{"formula": "NOV₃ (10-17)", "sg": "R-3", "xc": "DFT (r2SCAN)", "surface energy [J/m²]": 1.86}
{"formula": "O₁₄ScSi₄Y₃ (110)", "sg": "P2", "xc": "DFT (r2SCAN)", "surface energy [J/m²]": 1.13}
{"formula": "Al₂F₇Li (100)", "sg": "C2/c", "xc": "DFT (r2SCAN)", "remark": "may be polar", "surface energy [J/m²]": 2.84}
{"formula": "Rb2InHfV3O12", "sg": "P213", "xc": "r2SCAN+U", "density [g/cm³]": 4.33, "energy above competing phases [meV/atom]": -26}
{"formula": "ordered Sn₀.₇₅Ge₀.₂₅", "sg": "Pmc2₁", "case": "temperature: 300, bands: hse06, doping: 20", "xc": "Boltzmann transport with scattering in proportion to the density of states (r2SCAN's bands fitted to HSE06's, with spin-orbit coupling)", "Seebeck coefficient with 10²⁰ electrons per cm³ at 300 K, with scattering in proportion to the density of states [μV/K]": -34, "Seebeck coefficient with 10²⁰ holes per cm³ at 300 K, with scattering in proportion to the density of states [μV/K]": 26}
{"formula": "INaO₆Pb₂ (210)", "sg": "Pa-3", "xc": "DFT (r2SCAN)", "remark": "perhaps lowered by a distortion", "surface energy [J/m²]": 0.66}
{"formula": "GaN₄PSi (010)", "sg": "Cc", "xc": "DFT (r2SCAN)", "surface energy [J/m²]": 2.76}
{"formula": "F₃Nb₂O₃", "sg": "I2₁3", "xc": "r2SCAN+rVV10", "density [g/cm³]": 3.89, "energy above competing phases [meV/atom]": -16, "cohesive energy [eV/atom]": 6.24, "states at Fermi level [per eV per atom]": 0.20}